Calculated properties

[binary-encounter-Bethe (BEB) theory on G0W0 levels//ωB97X-D3(BJ)] gaseous WH2Cl2, name: dichlorodihydridotungsten (remark: not checked against measurements): electron-impact TICS at 10 eV = 0.195 Å², electron-impact TICS at 12 eV = 0.500 Å², electron-impact TICS at 15 eV = 2.25 Å², electron-impact TICS at 20 eV = 5.67 Å², electron-impact TICS at 30 eV = 9.82 Å², electron-impact TICS at 50 eV = 12.7 Å²
[binary-encounter-Bethe (BEB) theory on G0W0 levels//ωB97X-D3(BJ)] gaseous SnMe2I2, name: diiododimethyltin (remark: not checked against measurements): electron-impact TICS at 10 eV = 0.273 Å², electron-impact TICS at 12 eV = 2.32 Å², electron-impact TICS at 15 eV = 5.85 Å², electron-impact TICS at 20 eV = 11.3 Å², electron-impact TICS at 30 eV = 17.8 Å², electron-impact TICS at 50 eV = 21.5 Å²
[binary-encounter-Bethe (BEB) theory on G0W0 levels//ωB97X-D3(BJ)] gaseous SiF3(NEtMe), name: (ethylmethylamino)trifluorosilane (remark: not checked against measurements): electron-impact TICS at 10 eV = 0.0319 Å², electron-impact TICS at 12 eV = 0.264 Å², electron-impact TICS at 15 eV = 0.947 Å², electron-impact TICS at 20 eV = 3.74 Å², electron-impact TICS at 30 eV = 8.97 Å², electron-impact TICS at 50 eV = 14.0 Å²
[binary-encounter-Bethe (BEB) theory on G0W0 levels//ωB97X-D3(BJ)] gaseous ReO2(NH2), name: amidodioxorhenium (remark: not checked against measurements): electron-impact TICS at 10 eV = 0.179 Å², electron-impact TICS at 12 eV = 0.515 Å², electron-impact TICS at 15 eV = 1.60 Å², electron-impact TICS at 20 eV = 3.85 Å², electron-impact TICS at 30 eV = 7.05 Å², electron-impact TICS at 50 eV = 9.90 Å²
[binary-encounter-Bethe (BEB) theory on G0W0 levels//ωB97X-D3(BJ)] gaseous As(vinyl)3, name: trivinylarsine (remark: not checked against measurements): electron-impact TICS at 10 eV = 0.265 Å², electron-impact TICS at 12 eV = 1.50 Å², electron-impact TICS at 15 eV = 3.97 Å², electron-impact TICS at 20 eV = 8.45 Å², electron-impact TICS at 30 eV = 14.8 Å², electron-impact TICS at 50 eV = 19.5 Å²
[binary-encounter-Bethe (BEB) theory on Hartree-Fock orbitals with an ωB97M-V threshold] gaseous dmap, name: 1-dimethylamino-2-propoxyl radical (remark: not checked against measurements): electron-impact TICS at 10 eV = 0.234 Å², electron-impact TICS at 12 eV = 0.645 Å², electron-impact TICS at 15 eV = 1.58 Å²
[binary-encounter-Bethe (BEB) theory on G0W0 levels//ωB97X-D3(BJ)] gaseous LaMe3, name: trimethyllanthanum (remark: not checked against measurements): electron-impact TICS at 10 eV = 1.17 Å², electron-impact TICS at 12 eV = 2.47 Å², electron-impact TICS at 15 eV = 5.17 Å², electron-impact TICS at 20 eV = 9.17 Å², electron-impact TICS at 30 eV = 14.3 Å², electron-impact TICS at 50 eV = 17.8 Å²
[binary-encounter-Bethe (BEB) theory on Hartree-Fock orbitals with an ωB97M-V threshold] gaseous CoI(CO)2, name: dicarbonyliodocobalt (remark: not checked against measurements; its ionization threshold is unsure): electron-impact TICS at 10 eV = 0.561 Å², electron-impact TICS at 12 eV = 1.83 Å², electron-impact TICS at 15 eV = 3.59 Å²